First-principles data

Compound, Symmetry, Case, Method, Remark, Result
monoclinic ZrO2, -, "N atom occupying an O lattice site complexed with an Y atom occupying a Zr lattice site, charge +3, spin 1/2, on the O site with 3 Zr at a mean 2.09 Å, about C1 symmetry, nucleus: O with 4 Zr at 2.13 to 2.27 Å, 2.56 Å from the atom with the most spin", PBEsol on HSE06 geometries, -, isotropic hyperfine interaction with the oxygen-17 nucleus -8.97 MHz; ¹⁷O anisotropic HFCC A_aniso (A∥ = A_iso + 2A_aniso) -3.57 MHz; quadrupolar coupling constant χ of oxygen-17 -1.05 MHz; ∫(ρ↑ − ρ↓) dV over the atom's Voronoi cell 0.022 electrons
HfO2, Pca21, "Y atom occupying a Hf lattice site, charge +1, spin 1, about C1 symmetry, nucleus: O with 2 Hf at 2.11 to 2.14 Å, 1 O at 2.32 Å and 1 Y at 2.37 Å, 4.39 Å from the atom with the most spin", r2SCAN on HSE06 geometries, "a lower, rearranged state exists; the defect's images may have set the spin's place; the electron may be partly the host's own; in a test radical the isotropic part was over 25% off the all-electron value", isotropic hyperfine interaction with the oxygen-17 nucleus -37.8 MHz; ¹⁷O anisotropic HFCC A_aniso (A∥ = A_iso + 2A_aniso) -40.1 MHz
α-Al2O3, R-3c, "interstitial Au, charge 0, spin 1/2, about C1 symmetry, nucleus: O with 3 Al at 1.82 to 1.95 Å and 1 Au at 2.23 Å, 2.23 Å from the atom with the most spin", PBEsol on HSE06 geometries, this charge is never the stable one, isotropic hyperfine interaction with the oxygen-17 nucleus -89.1 MHz; ¹⁷O anisotropic HFCC A_aniso (A∥ = A_iso + 2A_aniso) -23.0 MHz; quadrupolar coupling constant χ of oxygen-17 1.69 MHz; ∫(ρ↑ − ρ↓) dV over the atom's Voronoi cell 0.139 electrons